First-principles data

Within r2SCAN, Ta2CoAl3 (P63/mmc) is found to have an atomic volume of 15 Å³ per atom. FrKTe (Pnma) was studied in r2SCAN+rVV10, where its atomic volume equals 46 Å³ per atom. Within r2SCAN, Na3RhPu3S8 (R-3m) is found to have an atomic volume of 24 Å³ per atom. Cd2PdNpO6 (C2/m) was studied in r2SCAN+U, where its atomic volume equals 14 Å³ per atom. K2Co2PdSe4 (Fmmm) was studied in r2SCAN, where its atomic volume equals 24 Å³ per atom. Within r2SCAN+rVV10, Os2NBr8 (C2/m) is found to have an atomic volume of 29 Å³ per atom. Within r2SCAN, Y4Co2Pd (Cm) is found to have an atomic volume of 24 Å³ per atom. Within r2SCAN, Sr4Ag2Ga (R-3m) is found to have an atomic volume of 34 Å³ per atom. KLi2NpBr6 (R3) was studied in r2SCAN+rVV10, where its atomic volume equals 29 Å³ per atom. Within r2SCAN, YRh2Ir3 (P6/mmm) is found to have an atomic volume of 17 Å³ per atom. Within r2SCAN, CuAl2(P2O7)2 (P21/c) is found to have an atomic volume of 12 Å³ per atom. CsVSe3 (C2221) was studied in r2SCAN+rVV10, where its atomic volume equals 28 Å³ per atom. Within r2SCAN, Ca3MgPt8 (R3m) is found to have an atomic volume of 18 Å³ per atom. Li4P2O8·4H2O (P21/c) was studied in r2SCAN, where its atomic volume equals 9 Å³ per atom. Within r2SCAN, Ag7Ga3 (C2/m) is found to have an atomic volume of 17 Å³ per atom. Within r2SCAN, Pd3PtCu3 (R-3) is found to have an atomic volume of 14 Å³ per atom.